DFT results

We ran PBEsol on HSE06 geometries on P_C-Be_Si in 4H-silicon carbide (4H polytype, charge 0, spin 1/2, on the hexagonal site of Si and the quasi-cubic site of C, about C1 symmetry, nucleus: C with 1 Be at 1.81 Å and 3 Si at 1.85 to 1.86 Å, 3.0 Å from the atom with the most spin) and found that its isotropic ¹³C hyperfine coupling a is 3.55 MHz, its axial ¹³C hyperfine coupling b (A∥ = a + 2b) is 5.41 MHz and its net spin on the atom (in its Voronoi cell) is 0.052 electrons.
We ran HSE on Mg on C's site next to O on C's site in C in Fd-3m (charge 0, spin 1, about Cs symmetry, nucleus: C with 4 C at 1.53 to 1.55 Å, 2.32 Å from the atom with the most spin, mean of 2 alike) (remark: the ground state is unsure) and found that its isotropic ¹³C hyperfine coupling a is 21.7 MHz, its axial ¹³C hyperfine coupling b (A∥ = a + 2b) is 2.63 MHz, its net spin on the atom (in its Voronoi cell) is 0.043 electrons, its net s spin on the atom (in its PAW sphere) is 0.006 electrons and its net p spin on the atom (in its PAW sphere) is 0.024 electrons.